Sc2CuAl [#123] by LAK (remark: doubtful: it includes the strain energy of another functional's geometry) => E_form -0.37 eV/atom
Rb3RhH6 [#225] by DFT-PBEsol => E_form -0.35 eV/atom
FeCoSi4 [#97] by DFT-HSE06 => E_form 0.01 eV/atom
Sn4Ge3Pb2Si [#160] by DFT-HSE06 => E_form 0.21 eV/atom
PtCu2Al [#216] by MACE-MPA-0 (machine-learned potential) => E_form -0.47 eV/atom
K2GaCl5 [#107] by r²SCAN+D3(BJ)-ATM => E_form -1.85 eV/atom
TaNb2Mn [#71] by RPA@r²SCAN => E_form -0.06 eV/atom
La2Ag3Ga [Cm] by DFT-r2SCAN => E_form -0.41 eV/atom
Ba3LaO4 [#12] by DFT-PBEsol => E_form -2.72 eV/atom
InGaBi2S2 [#8] by r²SCAN+D3(BJ) => E_form -0.46 eV/atom
Hg3Bi2I2 [#2] by DFT (LDA) (remark: doubtful: it includes the strain energy of another functional's geometry) => E_form -0.21 eV/atom
Ti4Ga3Hg [#139] by MACE-MPA-0 (machine-learned potential) => E_form -0.34 eV/atom
B7As2Sb5 [#160] by WC (remark: doubtful: it includes the strain energy of another functional's geometry) => E_form 0.31 eV/atom
Sn2CAs4 [Aea2] by DFT-HSE06 (remark: doubtful: it includes the strain energy of another functional's geometry) => E_form 0.46 eV/atom
Mg4InGaP2N8 [#6] by r²SCAN+D3(BJ)-ATM (remark: doubtful: it includes the strain energy of another functional's geometry) => E_form -0.95 eV/atom
LaInS2 [R-3m] by DFT-HSE06 => E_form -1.56 eV/atom
Sc2GaZr3N6 [C2/m] by rSCAN (remark: doubtful: it includes the strain energy of another functional's geometry) => E_form -1.73 eV/atom
HfZrTiTeS5 [#1] by BEEF-vdW => E_form -1.40 eV/atom
Fr2Li3IBr4 [#8] by SOGGA => E_form -1.64 eV/atom
MoPt5 [#189] by DFT (LDA) => E_form -0.19 eV/atom
RbCdInI6 [P312] by SevenNet-l3i5 (machine-learned potential) => E_form -0.89 eV/atom
Sn2S2SeTe [#156] by r²SCAN+rVV10 (remark: doubtful: it includes the strain energy of another functional's geometry) => E_form -0.37 eV/atom
ZrTiRu [#107] by PET-OMat-S (machine-learned potential) => E_form -0.43 eV/atom
B2S2O9 [#5] by SCAN+rVV10 => E_form -1.87 eV/atom
WMn2 [#227] by SevenNet-l3i5 (machine-learned potential) => E_form -0.02 eV/atom
Sn7S2Se2Te3 [#12] by optB88-vdW (remark: doubtful: it includes the strain energy of another functional's geometry) => E_form -0.42 eV/atom
K2SnCl6 [#164] by DFT-PBEsol => E_form -1.51 eV/atom; vs experiment: K2SnCl6 (Fm-3m): formation enthalpy -1518 kJ/mol (single crystal, 298 K)
Zr3WN4 [#25] by DFT-HSE06 (remark: doubtful: it includes the strain energy of another functional's geometry) => E_form -1.34 eV/atom
Mg4ZnSe5 [#160] by DFT (LDA) => E_form -1.06 eV/atom
TaNi2Al3 [#123] by DFT (LDA) (remark: doubtful: it includes the strain energy of another functional's geometry) => E_form -0.56 eV/atom
CsSnP [R3m] by MACE-MPA-0 (machine-learned potential) => E_form -0.34 eV/atom
V2PdN [#194] by DFT-HSE06 (remark: doubtful: it includes the strain energy of another functional's geometry) => E_form -0.80 eV/atom